Simulation summary

1. amorphous In-Ga-Zn oxide (In:Ga:Zn = 1:4:1), Ga atom (neighbours O at 1.81, 1.87, 1.93, 2.03 and 2.05 Å; nearest metal Ga at 2.88 Å; 2.51 Å from the defect) at interstitial H (charge +1; as a hydroxyl; nearest metals Ga at 2.5 Å, Ga at 2.5 Å, Ga at 2.8 Å, Ga at 2.8 Å and In at 3.0 Å): HSE06 on r2SCAN geometries (remark: such values missed their lab check; a learned potential made the glass) ⁷¹Ga quadrupolar coupling constant C_Q -23.0 MHz, EFG asymmetry parameter η 0.01
2. rock-salt magnesium oxide, complex of a B substitutional on Mg and a B substitutional on Mg (B_Mg–B_Mg), charge +1, spin 1/2, about C2 symmetry, nucleus: Mg with 6 O at 2.00 to 2.15 Å and 1 B at 2.43 Å, 2.43 Å from the atom with the most spin, mean of 2 alike: PBEsol on HSE06 geometries (remark: this charge is never the stable one; the isotropic part lacks core polarization) ²⁵Mg isotropic hyperfine coupling constant -1.65 MHz, b(²⁵Mg) = (A∥ − a)/2 -0.17 MHz
3. near-interface P_In in an Al2O3/InP(001) stack with an In-terminated InP surface, InP side of interface 1 (upper cation-terminated (001) face, against Al2O3), 0.9 Å deep, coordinated by 2 O + 2 P: HSE06 (remark: one site in one model) total spin magnetization in charge state 0 0.00 μB, length of the shortest bond formed by the P atom, with O, charge state 0 1.517 Å, IAO atomic charge of P for the defect in charge state 0 1.48 e
4. H_i in the interfacial region of GeO2 on Ge(110), 5.6 Å from interface 2 in a-GeO2, bonded to 1 O for q = +1 and to 1 O for q = -1: r2SCAN (remark: one site in one model; shallow levels aren't counted) equilibrium charge state for any Fermi level position in the Ge gap 1 e